First-principles data

Formula, Space group, Case, experimental value, Theory, Result
ScInS3, Cmc21, -, -, r²SCAN+rVV10, atomic volume 23 Å^3/atom
Bi7ScTi16O44, No. 1, -, -, r²SCANh, net spin moment 0.0 Bohr magnetons per atom
CaSO4, P6222, -, "CaSO4 (anhydrite, Cmcm): shear modulus = 29.1 GPa (isotropic polycrystal average), Young's modulus = 87 GPa", r2SCAN meta-GGA, shear modulus μ 37 GPa; elastic modulus (E) 94 GPa
beta-HfNBr, No. 166, -, -, optB86b-vdW, ρ_calc 8.18 g/cm^3; energy above the convex hull of competing phases -148 meV/atom
CaZn11, No. 141, -, -, r2SCAN meta-GGA, shear modulus μ 55 GPa; elastic modulus (E) 135 GPa
orthorhombic Fe3B, No. 62, -, -, r2SCAN meta-GGA, net spin moment 1.8 Bohr magnetons per atom
Ni6GeO8, Fm-3m, -, -, r²SCAN+U, largest local moment 1.67 μ_B; μ_0M_s 0.00 T; FM stabilisation energy against the most favourable competing order -99 meV per magnetic atom
Sr3AgSn3, No. 12, -, -, r2SCAN meta-GGA, ΔEf -0.7 eV atom⁻¹
RbErTe4, P4/nbm, -, -, r2SCAN meta-GGA, atomic volume 36 Å^3/atom
Ca3Co2V3O12, No. 15, -, -, r²SCAN+U, ρ_calc 4.02 g/cm^3; energy above the convex hull of competing phases -20 meV/atom
TaPt3 (100), No. 59, -, -, r2SCAN meta-GGA, E_vac − EF 5.1 eV
BaPd3Ag2 (10-10), No. 191, -, -, r2SCAN meta-GGA, surface energy per unit area 1.1 J/m2
Ba2Bi2O5, P21/c, -, -, HSE06+D3, ΔEf -2.0 eV atom⁻¹
triclinic CuWO4, P-1, -, formation enthalpy = -1105 kJ/mol (298 K), r²SCAN+U, ΔEf -1.7 eV atom⁻¹
Ti6AlSb (100), No. 200, -, -, DFT (PBEsol), surface energy per unit area 1.9 J/m2
Cd2AsBr, No. 122, -, -, r2SCAN meta-GGA, ρ_calc 5.04 g/cm^3; energy above the convex hull of competing phases 26 meV/atom; E_coh 2.07 eV atom⁻¹
Na2GeSe3, P21/c, -, -, r2SCAN meta-GGA, separation between the STH level and the top of the valence band 0.55 eV; self-trapping energy of the hole polaron 0.08 eV
In2Sn5Bi2 (31-2), No. 12, -, -, RPBE, surface energy per unit area 0.2 J/m2
Ba2SiTe2S2, No. 2, -, -, r²SCAN+rVV10, ρ_calc 4.55 g/cm^3; E_coh 4.48 eV atom⁻¹
BaLaO, No. 129, -, -, DFT (PBEsol), incompressibility 20 GPa
BaWTeO5F2, P21/c, (100) surface, -, r2SCAN meta-GGA, valence band maximum below the vacuum level 6.3 eV
Ba3BiAs4 (011), No. 71, -, -, r²SCAN+rVV10, E_vac − EF 2.9 eV
LiH, Fm-3m, (100) surface, -, r2SCAN meta-GGA, surface energy per unit area 0.4 J/m2
Ba6Bi3O2, No. 139, -, -, "r²SCAN+rVV10, for its lowest face", surface energy 0.32 J/m2; Φ 3.30 eV